Calculated properties

[r²SCAN] Fe2WAl [Fm-3m, No. 225]: ρ = 10.50 g cm⁻³, energy relative to the most stable decomposition products = 64 meV atom⁻¹, cohesive energy (E_coh) = 5.33 eV atom⁻¹, total density of states (TDOS) at EF = 0.36 per eV per atom
[r²SCAN] Li4SiBr8 [P-42m]: ρ = 3.34 g cm⁻³, cohesive energy (E_coh) = 3.05 eV atom⁻¹
[r2SCAN+rVV10] Ni6Ga2C [Fm-3m, No. 225]: ρ = 8.82 g cm⁻³, energy relative to the most stable decomposition products = 16 meV atom⁻¹, cohesive energy (E_coh) = 5.04 eV atom⁻¹, total density of states (TDOS) at EF = 0.75 per eV per atom
[r2SCAN+U+rVV10] WCl4 [P-1]: ρ = 4.37 g cm⁻³, energy relative to the most stable decomposition products = 33 meV atom⁻¹ [experiment: WCl4 (C2/m): density 4.624 g/cm³ (298 K)]
[r2SCAN+D3] YOBr [Cmcm, No. 63]: ρ = 4.69 g cm⁻³, energy relative to the most stable decomposition products = 16 meV atom⁻¹
[r²SCAN] CaGd2B6C3 [R-3m, No. 166]: ρ = 5.40 g cm⁻³, energy relative to the most stable decomposition products = 82 meV atom⁻¹, cohesive energy (E_coh) = 6.29 eV atom⁻¹, total density of states (TDOS) at EF = 0.33 per eV per atom
[r2SCAN+rVV10] Rb2NaAgSe2 [P-6m2]: ρ = 4.27 g cm⁻³, energy relative to the most stable decomposition products = 52 meV atom⁻¹, cohesive energy (E_coh) = 2.90 eV atom⁻¹
[r²SCAN] AlRuO4 [I41md, No. 109]: ρ = 5.44 g cm⁻³, energy relative to the most stable decomposition products = -11 meV atom⁻¹, cohesive energy (E_coh) = 5.53 eV atom⁻¹
[r²SCAN] La3ThO5N [Pm, No. 6]: ρ = 7.54 g cm⁻³, cohesive energy (E_coh) = 7.04 eV atom⁻¹
[r²SCAN] Rb2W3Mo3Te6 [P-6]: ρ = 7.32 g cm⁻³, energy relative to the most stable decomposition products = -2 meV atom⁻¹, cohesive energy (E_coh) = 4.50 eV atom⁻¹
[r2SCAN+rVV10] Na2CdSe2 [P-4m2, No. 115]: ρ = 3.98 g cm⁻³, cohesive energy (E_coh) = 2.73 eV atom⁻¹
[r2SCAN+U] Ag3NiCl8 [R-3, No. 148]: ρ = 3.89 g cm⁻³, energy relative to the most stable decomposition products = 23 meV atom⁻¹